Computed values

We ran PBEsol (partly with r2SCAN force constants) + T-matrix and Boltzmann transport on a Mo_Ga center in alpha-Ga2O3 (No. 167) (direction-averaged, q = +3, n_def = 1e20 cm⁻³, carrier-phonon scattering not included) (remark: the same calculation in r2SCAN missed its lab check on dopants that give free carriers; the defect's scattering is probably a little low; the change in the bonds probably reaches beyond the atoms calculated) and found that its reduction of the lattice thermal conductivity at 300 K is 18 % and its added thermal resistivity at 300 K is 15 m K/kW.
We ran DFT-r2SCAN on an In atom (neighbours O at 2.08, 2.14, 2.21, 2.26 and 2.28 Å; H at 1.89 Å; nearest metal Zn at 3.02 Å; 1.89 Å from the defect) at an O vacancy holding two H (charge 0; as two H on metals; the missing O was bonded to 3 In and 1 Zn; nearest metals Zn at 1.9 Å, In at 2.2 Å, In at 2.2 Å, In at 2.3 Å and Zn at 3.0 Å) in InGaZnO4 in the amorphous phase (remark: not checked against measurements; a learned potential made the glass; with the core hole its sign may differ) and found that its initial-state In 1s binding-energy shift (relative to its element's mean in the defect-free film) is 0.03 eV and its initial-state In 1s binding-energy shift (relative to the same atom without the defect) is 0.07 eV.
We ran LAK + Landauer transport on W at the Σ5 (310)[001] symmetric tilt grain boundary in fcc Cu (substituting for Cu, 2.47 solute atoms per nm²) (remark: the same calculation in r2SCAN missed its lab check on pure metals' clean boundaries; may not be converged) and found that its specific resistance added to the clean boundary's is 0.49 fΩ m², its specific resistance is 0.647 fΩ m², its mean electron reflection probability is 42.5 % and its Landauer conductance per area is 0.6572 ×10¹⁵ S/m².
We ran r2SCAN+rVV10 on the reaction Cl* + H* → HCl(g) (recombinative desorption) at neighbouring atoms of two dimers in one row (Si-Cl and Si-H) on Si(001)-(2×1) with H on the surrounding sites and one As atom in the nearest non-bonded equivalent top-layer site (As not H-terminated, 2.36 nm² slab cell) and found that its zero-point correction to the activation barrier is -0.08 eV and its zero-point correction to the reaction energy (to the separated products) is -0.08 eV.
We ran r2SCAN+rVV10 on the reaction Si-O + HF → Si-F + H-O of one molecule with one Si-O bond in Hf2Si2O5N2 glass (at one 1.6 Å bond picked for a low transition state, with the attacked Si bonded to 3 O and 1 N, and the leaving O to 1 Si and 1 Hf at an angle of 137° to the bond, with the molecule beside it, before it reacts) (remark: a learned potential made the glass; other bonds change too) and found that its Bader charge of the attacked Si is 3.18 e, its Bader charge of the leaving O is -1.49 e, its Bader charge of the molecule's F is -0.79 e and its Bader charge of the transferred H is 0.70 e.
When a Pca2_1 Hf0.5Zr0.5O2 (101) slab in vacuum (8 cation layers) (c as the polar axis, Hf layers alternating with Zr layers, each surface carrying 3 adsorbed H2O per 37 Å²) is calculated with r2SCAN+rVV10 (remark: not checked against measurements; it may have no barrier to the lower form; only metastable), the mean bond length in cation layer 7 (counted from the polarization's positive face) is 2.136 Å and the mean bond length in cation layer 8 (counted from the polarization's positive face) is 2.132 Å.
When the reaction O-H* + Ru(EtCp)2 → O-Ru(EtCp)* + EtCpH (first ligand exchange) on hydroxylated monoclinic-phase HfO2 (-111), OH site density 2.3 per nm² terminal plus 2.3 per nm² bridging (lateral cell area of 1.31 nm²) is calculated with r2SCAN+rVV10 (remark: the reference surface relaxed to a lower form), the zero-point correction to the activation barrier (from the adsorbed state) is -0.05 eV, the zero-point correction to the transition-state energy (relative to the separated reactants) is -0.05 eV, the zero-point correction to the adsorption energy before reaction is 0.01 eV and the zero-point correction to the reaction energy (from the separated reactants to the separated products) is -0.05 eV.
When the second transition state in the aqueous cleavage of the Ga-P bond of Ga(OH)2(H2O)-PH2 (a cluster model of GaP) by acid hydrolysis with H3O⁺ (2 further explicit waters, etchant at 1 mol/L, hydrolysis; at this point: Ga-P breaks) is calculated with ωB97M-V/SMD//B3LYP-D4 (remark: the vibrations don't confirm a saddle), the Ga-P Wiberg bond order (bond to the leaving group) is 0.17, the intrinsic atomic orbital charge on the central Ga is 1.36 e and the intrinsic atomic orbital charge on the leaving P is 0.10 e.
When a Si atom (bonded to 1 H at 1.43 Å, 1 O at 1.67 Å and 2 N at 1.71 to 1.75 Å; 3.4 Å into the amorphous Si2N2O from the interface) in a stack of Si2N2O on Si(001) is calculated with DFT-HSE06 (remark: one small model of the interface), the intrinsic-atomic-orbital (IAO) charge of Si (ground state) is 1.38 e.
When heavily bismuth-doped 3C-SiC (F-43m) with 1.56% silicon-site substitution (7.6×10²⁰ cm⁻³) (neutral dopants on a regular lattice, r2SCAN cell of the dopant-free crystal, SOC off) is calculated with DFT-r2SCAN (remark: the same calculation in HSE06 missed its lab check), the Fermi level above the valence band edge is 2.142 eV, the optical effective mass of the electrons is 0.348 m_e and the unscreened plasma energy is 1.73 eV.
We ran RPBE on rescaled r2SCAN geometries on a free-standing [100] nanowire (d = 0.63 nm) of ZrN (No. 225) (modeled as a periodic Zr6N6 cell of 12 atoms) (remark: not checked against measurements) and found that its excess energy over the bulk crystal (0 K) is 0.749 eV/atom and its excess energy per nominal surface area (0 K) is 1.56 J/m².
We ran scalar-relativistic MP2 on the Ar–Rb pair (neutral atoms, isolated) (lowest electronic state found, head-on collision, vs. center-of-mass energy) (remark: not checked against measurements) and found that its distance of closest approach (at 1000 eV) is 0.541 Å.
When Ti substituting for Si at the coincidence interface of C54 TiSi2(001) with Si-terminated 3C-SiC(111) (substituting for Si 0.7 Å from the interface plane, one antisite atom per 0.59 nm², matched at 3:7 surface cells, rotated by 10.7°, SiC strained by 1.6% and 1%, with a the shortest axis and c the longest) is calculated with DFT-r2SCAN (remark: not checked against measurements; an idealized interface, with no sites tried inside the SiC; the antisite atom relaxes over 1 Å off that site), the segregation energy from a substitutional site in bulk TiSi2 (negative if bound) is -1.57 eV.
We ran PBEsol + defect scattering theory on an Al_i center in HfAl (No. 63) (remark: not checked against measurements; another form has nearly the same energy) and found that its residual resistivity in the dilute limit (averaged over directions) is 25.4 μΩ cm per at.%.
When interstitial Cu at the Σ5 (001) twist grain boundary in diamond-cubic Si (q = 0, areal solute density of 1 per 1.48 nm²) is calculated with DD-PBE0 (remark: not checked against measurements; its electronic state is unsure), the segregation energy from an interstitial site in bulk Si (negative if bound) (most stable site) is -0.56 eV.
We ran DFT-r2SCAN on an O atom (bonded to 3 In and 1 Zn; 3.16 Å from the defect) at an O vacancy holding one H (charge -1; as H on metal; the missing O was bonded to 4 Zn; nearest metals Zn at 1.5 Å, Zn at 1.7 Å, In at 2.1 Å, Zn at 2.7 Å and Zn at 3.3 Å) in amorphous mixed oxide of indium, gallium and zinc in the atomic proportions 1:1:4 (remark: not checked against measurements; a learned potential made the glass; it may ionize in a larger cell; metals trap two of the electrons, and in HSE06 such forms are almost never as stable as charge +1; without the cell's charged background, about 0.2 eV higher per unit of positive charge; with the core hole its sign may differ) and found that its initial-state O 1s binding-energy shift (relative to its element's mean in the defect-free film) is -0.37 eV and its initial-state O 1s binding-energy shift (relative to the same atom without the defect) is -0.43 eV.